First-principles data

When a Ga atom (bonded to 5 O; 3.45 Å from the defect) at an O vacancy holding two H (charge 0; as two H on metals; the missing O was bonded to 1 In, 1 Ga and 1 Zn; nearest metals Ga at 1.7 Å, Zn at 2.1 Å, In at 2.3 Å, Ga at 3.3 Å and Ga at 3.7 Å) in amorphous InGaZnO_x (In/Ga/Zn molar ratio 1/4/1) is calculated with LAK on r2SCAN geometries (remark: such values missed their lab check; a learned potential made the glass), the ⁷¹Ga quadrupolar coupling constant C_Q is 8.3 MHz. When S on Ti's site at the top of the slip by 1/3[-12-10] on (10-10) in Ti in P63/mmc is calculated with PBEsol on r2SCAN geometries (remark: not checked against measurements; a lower structure may be missing), the E_seg at the site nearest the fault plane, negative for binding is -0.001 eV and the segregation energy at the lowest-energy site near the fault (negative = bound) is -0.479 eV. We ran PBEsol on HSE06 geometries on Hg on Ga's site in wurtzite GaN in P63mc (charge +1, spin 1, about Cs symmetry, nucleus: Ga with 4 N at 1.93 to 1.96 Å, 3.92 Å from the atom with the most spin, mean of 2 alike) and found that its ⁶⁹Ga quadrupole coupling constant is -7.53 MHz and its Voronoi spin population of the atom is 0.003 electrons. When the reaction O-SiHCl2* + OH → O-SiCl2* + H2O (hydrogen abstraction by a radical; following O-H* + SiHCl3 → O-SiHCl2* + HCl; the grafted Si is bonded to one O of the surface) on α-cristobalite SiO2(101) with a single-silanol density of 4.9 nm⁻² (1.63 nm² cell) is calculated with r2SCAN+rVV10 (remark: the saddle covers only a later part of the step), the zero-point correction to the activation barrier (from the start of the path) is 0.06 eV and the ZPE contribution to the barrier height measured from the separated reactants is 0.01 eV. We ran r2SCAN on an O atom (bonded to 2 In and 1 Ga; 3.21 Å from the defect) at an O vacancy (charge 0; the missing O was bonded to 2 In and 1 Ga; nearest metals Zn at 1.5 Å, Ga at 1.8 Å, In at 2.2 Å, In at 2.4 Å and In at 3.7 Å) in amorphous InGaZnO_x (In/Ga/Zn molar ratio 1/2/1) (remark: not checked against measurements; a learned potential made the glass; with the core hole its sign may differ) and found that its O 1s binding energy shift in the initial-state approximation, relative to the O mean in the pristine film is 0.20 eV and its O 1s binding energy shift without final-state effects, relative to the same atom in the absence of the defect is 0.34 eV. We ran PW6B95-D3(BJ)//ωB97X-D3(BJ) on the gas-phase ligand exchange Ni(CH2CHCH2)Cp + SiCl(CH3)3 → NiCpCl + Si(CH2CHCH2)(CH3)3 (remark: not checked against measurements) and found that its 298 K activation enthalpy for the triplet channel measured from the separated-reactant asymptote is 133.1 kJ/mol. When an In atom (neighbours O at 2.15, 2.20, 2.20, 2.25, 2.25 and 2.26 Å; nearest metal Zn at 2.99 Å; 5.7 Å from the defect) at an O vacancy holding one H (charge 0; as H on metal; the missing O was bonded to 2 In and 1 Zn; nearest metals Zn at 1.9 Å, In at 2.1 Å, In at 2.9 Å, In at 3.2 Å and In at 3.4 Å) in amorphous indium-zinc oxide (1:1 In:Zn) is calculated with r2SCAN (remark: not checked against measurements; a learned potential made the glass; it may ionize in a larger cell; this method's Ga and In couplings were 30 to 70% too small in two measured radicals; the isotropic part lacks core polarization; this form is never the stable one in HSE06), the a_iso(¹¹⁵In) is 79.3 MHz, the ¹¹⁵In hyperfine coupling tensor principal component (smallest in magnitude) is 78.6 MHz, the middle eigenvalue of the In-115 hyperfine matrix (ordered by magnitude) is 78.9 MHz and the principal hyperfine parameter Aii of ¹¹⁵In (largest in magnitude) is 80.4 MHz. We ran r2SCAN+rVV10 on the band of the antisymmetric deformation of CH3 bonded to C (the lower in wavenumber of 2 such; one mode per cell) at the reacting site after the step AlMe2(OiPr) → AlMe(OiPr)* + Me* on clean Ru(0001) (1.0 nm² cell) (remark: such values missed their lab check in r2SCAN+rVV10; the product may have lower forms) and found that its band position (harmonic approximation) is 1419 cm-1. We ran B3LYP-D4/C-PCM on the third intermediate (INT3) in the aqueous cleavage of the Si-O bond of SiF3-OSi(OH)3, a cluster model of SiO2, by the OH⁻ anion (4 further explicit waters, etchant at 1 mol/L, associative path; at this point: adduct) and found that its Si–O distance to the leaving group is 1.711 Å. When gaseous Ti(OMe)4(OMe2)⁺ (doublet, cation of: (dimethyl ether)tetramethoxotitanium) is calculated with ωB97X-D3(BJ), the energy of zero-point vibrations is 6.771 eV. We ran r2SCAN on CaO in Fm-3m (in shear on (110) along [1-10], other stresses relaxed) (remark: not checked against measurements; in r2SCAN an instability sets in before the peak) and found that its engineering shear strain at peak shear stress is 24.5 %. We ran HSE06 on the Cl_{O} defect in cuprite (cuprous oxide) (net spin 0 μB at charge +1 and 1 μB at charge 0) (remark: it has rearranged away from the named sites; one charge is never the lowest (negative U)) and found that its generalised configuration coordinate offset ΔQ between the +1 and 0 charge states is 16.79 amu^½ Å and its largest atom displacement on changing charge state, +1/0 is 1.17 Å. We ran LAK on r2SCAN geometries on an O atom (bonded to 1 In and 3 Zn at 1.94 to 2.19 Å) in amorphous indium-zinc oxide (1:2 In:Zn) (defect-free, quenched sample 6) (remark: such values missed their lab check; a learned potential made the glass) and found that its ¹⁷O quadrupole coupling C_Q (eQV_zz/h) is 2.51 MHz. We ran r2SCAN ΔSCF on O_{C}-Ti_{Si} in 4H-silicon carbide (4H polytype, charge +2, on the C site with 4 Si at 1.88 to 1.90 Å and the Si site with 4 C at 1.88 to 1.89 Å, atom: Ti with 3 C at 1.97 to 2.01 Å and 1 O at 2.05 Å, part of the defect) (remark: such values missed their lab check, which had only other elements) and found that its ΔEB(Ti 2p) relative to Ti_Si (q = 0) is 1.41 eV, its initial-state contribution to the Ti 2p core-level shift relative to substitutional Ti on the Si site in charge state 0 is 1.55 eV and its Ti 2p XPS shift due to final-state effects (referenced to titanium substituting for silicon in the 0 charge state) is -0.14 eV. We ran HSE06 on the Y_{Hf} defect in ferroelectric orthorhombic hafnium oxide (charge 0, spin 1/2, about C1 symmetry, nucleus: Hf with 7 O at 2.03 to 2.25 Å, 2.25 Å from the atom with the most spin) (remark: a lower, rearranged state exists; the defect's images may have set the spin's place; the electron may be partly the host's own) and found that its Voronoi spin population of the atom is -0.005 electrons and its integrated d spin density inside the atomic PAW sphere is -0.005 electrons. We ran r2SCAN on the (110) face of TiSi2 (titanium disilicide) in Cmcm, no. 63 (C49 structure, axes a < c < b, 17.1 Å slab, relaxed in the 1×1 cell, cut between atomic planes 0.70 Å apart, with Ti outermost on both sides, for the Si atom 0.73 Å below the outermost atom) (remark: r2SCAN probably overstates the clean faces' magnetism) and found that its atomic displacement along the outward surface normal from the bulk-truncated position is 0.20 Å, its in-plane shift Δr∥ from the bulk lattice site is 0.06 Å, its Bader effective charge Q is -0.41 e and its nearest-neighbor Si-Si distance is 2.366 Å.